DFT results

With r²SCAN, we obtain for Y4MnFe3O12 in P21/c a heat of formation of -2.86 eV per atom.
Calculations on FeScGaAlN4 in P3m1 with r²SCAN yield a site magnetic moment (max.) of 3.28 μ_B and a min(E_non-FM) − EFM of -556 meV per magnetic atom.
With HSE, we obtain for MgB50C2 in P222 a computed bandgap of 1.00 eV.
Calculations on Ga2Si in Pmma with r²SCAN yield a calculated density of 4.95 g/cm^3, a decomposition energy (negative if stable) of 108 meV atom⁻¹, a cohesive energy of 3.34 eV per atom and a Fermi-level density of states of 0.25 per eV per atom.
With the study of a defect (r2SCAN, against HSE06's band edges), we obtain for the Be_{Si} defect in Be15SiB2C6 in P-4m2 a defect formation energy E_f (EF at midgap, most favorable chemical potentials) of -0.90 eV.
Calculations on AlZrMoS5 in R3m with r2SCAN+rVV10 yield a mean atomic volume of 19.6 A^3/atom.
Calculations on SrCu2F6 in C2/c with r2SCAN+rVV10 yield a calculated density of 4.67 g/cm^3, a decomposition energy (negative if stable) of 9 meV atom⁻¹ and a cohesive energy of 4.39 eV per atom.
With r²SCAN, we obtain for Sr2Y2O5 in Cmcm a heat of formation of -3.44 eV per atom.